At the MACE-MPA-0 (machine-learned potential) level, Ba2ZrSnO6 (Fm-3m) (at 8 GPa) shows an enthalpy difference with respect to the P4/mmm structure of -20.90 meV atom⁻¹. According to PBE, Mg₂ZrTiO₆ (I4mm, No. 107) (external pressure of 5 GPa) has an enthalpy difference with respect to the P4/mmm structure of -252.1 meV atom⁻¹. According to PW91, ScAlN₂ (I4₁/amd, No. 141) (external pressure of 9 GPa) (remark: doubtful: it includes the strain energy of another functional's geometry) has an enthalpy difference with respect to the P4/mmm structure of -56.81 meV atom⁻¹.